{"formula": "MgHgZn2S4", "sg": "I-42m", "case": "P substituting for S, 1 in 16", "xc": "MACE-MPA-0 (machine-learned potential)", "substitution energy E_sub [eV]": 1.6}
{"formula": "CdGaNO", "sg": "Pca21, no. 29", "case": "point defect Pb(Ga), 1 in 8", "xc": "DFT-r2SCAN", "substitution energy E_sub [eV]": 3.5}
{"formula": "Ba2CuSi2O7", "sg": "P-421m", "case": "Sb substituting for Si, 1 in 8", "xc": "DFT-PBEsol", "substitution energy E_sub [eV]": 5.6}
{"formula": "Ag3Cu2", "sg": "I4/mmm, no. 139", "case": "point defect Ni(Cu), 1 in 10", "xc": "DFT-r2SCAN", "substitution energy E_sub [eV]": 0.3}
{"formula": "LaRu2Ga2B", "sg": "P4/mmm, no. 123", "case": "point defect Sn(Ga), 1 in 8", "xc": "MACE-MPA-0 (machine-learned potential)", "substitution energy E_sub [eV]": 0.5}
{"formula": "SrPdGe3", "sg": "I4mm", "case": "Au substituting for Pd, 1 in 5", "xc": "optB86b-vdW", "remark": "doubtful: it includes the strain energy of another functional's geometry", "substitution energy E_sub [eV]": 0.7}
{"formula": "HfZr4MoN6", "sg": "P3m1", "case": "W substituting for Zr (site 1 of 4), 1 in 16", "xc": "PET-OMat-S (machine-learned potential)", "substitution energy E_sub [eV]": 3.0}
{"formula": "YPtSi", "sg": "Pnma, no. 62", "case": "point defect Zr(Y), 1 in 8", "xc": "optB88-vdW", "remark": "doubtful: it includes the strain energy of another functional's geometry", "substitution energy E_sub [eV]": 0.6}
{"formula": "Ti3TaC2", "sg": "P63/mmc, no. 194", "case": "point defect N(C), 1 in 16", "xc": "DFT-HSE06", "substitution energy E_sub [eV]": -2.0}
{"formula": "InGa2Al3As6", "sg": "R3, no. 146", "case": "point defect Si(As) (site 2 of 4), 1 in 24", "xc": "DFT-PBEsol", "substitution energy E_sub [eV]": 1.8}
{"formula": "Ga3AlN3P", "sg": "Pm, no. 6", "case": "point defect As(N) (site 1 of 3), 1 in 12", "xc": "r2SCAN+D3(BJ)", "substitution energy E_sub [eV]": 2.3}
{"formula": "LuBi2O4At", "sg": "P4/mmm, no. 123", "case": "point defect Mg(Bi), 1 in 8", "xc": "DFT-r2SCAN", "substitution energy E_sub [eV]": -1.9}
{"formula": "tetragonal SrTiO3", "sg": "I4/mcm, no. 140", "case": "point defect Rh(Ti), 1 in 8", "xc": "DFT-HSE06", "remark": "doubtful: it includes the strain energy of another functional's geometry", "substitution energy E_sub [eV]": 7.9}
{"formula": "Pd5Cu2Sb", "sg": "Fmmm, no. 69", "case": "point defect Ga(Sb), 1 in 4", "xc": "DFT-r2SCAN", "substitution energy E_sub [eV]": -0.3}
{"formula": "AgHg2GaS4", "sg": "I-42m, no. 121", "case": "point defect Pb(Ag), 1 in 4", "xc": "PET-OMat-S (machine-learned potential)", "substitution energy E_sub [eV]": 0.1}
{"formula": "Pb6SnS7", "sg": "Immm, no. 71", "case": "point defect Cl(S) (site 4 of 4), 1 in 14", "xc": "TM", "remark": "doubtful: it includes the strain energy of another functional's geometry", "substitution energy E_sub [eV]": -0.2}
{"formula": "Ba2In2O5", "sg": "C2/m", "case": "Mg substituting for In, 1 in 8", "xc": "DFT-HSE06", "substitution energy E_sub [eV]": -0.4}
{"formula": "Ga4PAs3", "sg": "Pm", "case": "Se substituting for As (site 5 of 6), 1 in 12", "xc": "DFT-HSE06", "remark": "doubtful: it includes the strain energy of another functional's geometry", "substitution energy E_sub [eV]": 0.8}
{"formula": "HfSnS2Se2", "sg": "C2/m, no. 12", "case": "point defect Br(S) (next to 3 Sn), 1 in 8", "xc": "mBEEF", "remark": "doubtful: it includes the strain energy of another functional's geometry", "substitution energy E_sub [eV]": 0.1}
{"formula": "TaPt9Ga2", "sg": "P4/mmm", "case": "Pb substituting for Ga, 1 in 8", "xc": "SG4", "remark": "doubtful: it includes the strain energy of another functional's geometry", "substitution energy E_sub [eV]": 1.7}
{"formula": "A15 V3Pd", "case": "point defect Cd(Pd), 1 in 8", "xc": "PET-OMat-S (machine-learned potential)", "substitution energy E_sub [eV]": 1.8}
{"formula": "ScPt6Zn", "sg": "P4/mmm, no. 123", "case": "point defect Ag(Zn), 1 in 4", "xc": "DFT-HSE06", "substitution energy E_sub [eV]": 2.1}
{"formula": "B2 VRu", "sg": "Pm-3m", "case": "Ca substituting for V, 1 in 16", "xc": "r2SCAN+SOC", "substitution energy E_sub [eV]": 1.6}
{"formula": "V2Pd3", "sg": "I4/mmm, no. 139", "case": "point defect Pt(Pd) (next to 4 Pd and 8 V), 1 in 15", "xc": "SCAN+rVV10", "remark": "doubtful: it includes the strain energy of another functional's geometry", "substitution energy E_sub [eV]": -1.2}
{"formula": "Ti3CuAl2", "sg": "P2/m, no. 10", "case": "point defect Mn(Cu), 1 in 4", "xc": "DFT-HSE06", "substitution energy E_sub [eV]": 1.5}
{"formula": "Ti2GeN", "sg": "R-3m, no. 166", "case": "point defect Ga(Ge), 1 in 7", "xc": "TM", "remark": "doubtful: it includes the strain energy of another functional's geometry", "substitution energy E_sub [eV]": -0.1}
{"formula": "Y3ZrAs4", "sg": "Cmmm, no. 65", "case": "point defect Bi(As) (next to 4 Y and 2 Zr), 1 in 16", "xc": "MS0", "remark": "doubtful: it includes the strain energy of another functional's geometry", "substitution energy E_sub [eV]": 1.7}
{"formula": "Ni2Ge", "sg": "P63/mmc, no. 194", "case": "point defect As(Ni) (11-fold site), 1 in 24", "xc": "DFT-HSE06", "remark": "doubtful", "substitution energy E_sub [eV]": 2.2}
{"formula": "Ag2ZnSiTe4", "sg": "I-42m, no. 121", "case": "point defect Al(Si), 1 in 5", "xc": "DFT-PBEsol", "remark": "doubtful", "substitution energy E_sub [eV]": -1.0}
{"formula": "La2AsTe", "sg": "R3m", "case": "Br substituting for Te, 1 in 13", "xc": "DFT-r2SCAN", "substitution energy E_sub [eV]": -0.1}
{"formula": "CaSi2O5", "sg": "P-1, no. 2", "case": "point defect Fe(Si) (site 5 of 5), 1 in 8", "xc": "DFT-PBEsol", "substitution energy E_sub [eV]": 6.0}
{"formula": "CaPd4Sn2", "sg": "I4/mcm, no. 140", "case": "point defect Li(Pd), 1 in 16", "xc": "PET-OMat-S (machine-learned potential)", "substitution energy E_sub [eV]": -0.1}